Crystal; Space group; System; Functional; Result
CaMgAsI; R-3m; -; r²SCAN+D3(BJ); cell volume per atom 29.1 Å^3/atom
HfGaS; P4/nmm; -; DFT (r2SCAN); "density of states within about 0.2 eV of the Fermi energy 0.347 states/eV per atom; direction-averaged ω_p 4.891 eV; intraband plasma frequency ω_p (E ∥ ab) 5.915 eV; ω_p ∥ c 1.341 eV; direction-averaged ρλ 16.70 10⁻¹⁶ Ω m²; in-plane ρλ product 11.90 10⁻¹⁶ Ω m²"
Au3Cu2Ag; C2/m; -; DFT (PBEsol); "density of states within about 0.4 eV of the Fermi energy 0.270 states/eV per atom; polycrystalline shear modulus in the Voigt-Reuss-Hill approximation 35.79 GPa; isotropic Young's modulus in the Voigt–Reuss–Hill (VRH) scheme 99.96 GPa; highest Gamma-point phonon wavenumber of the calculated cell 194.8 cm^-1; VRH Poisson's ratio 0.397; speed of sound (longitudinal, polycrystalline) 3.718 km/s"
TiZrVSe₆; #146; -; DFT (r2SCAN); net spin moment 0.13 μ_B/atom
K₂TeSOF₄; #8; lattice fixed to that of Rb₂TeSOF₄; DFT (PBEsol); computed smallest direct gap 1.930 eV
CuInC₄N₄; #215; -; TPSS; cell volume per atom 22.8 Å^3/atom
Rb2SCl4IBr; I4mm; -; GW (G₀W₀@HSE06); computed smallest direct gap 3.725 eV
TaZrS3Te; P3m1; on the lattice of TaMoS3Te; r²SCAN+D3(BJ); lowest q = 0 optical phonon frequency ν_opt (minus sign if imaginary) 25.37 cm^-1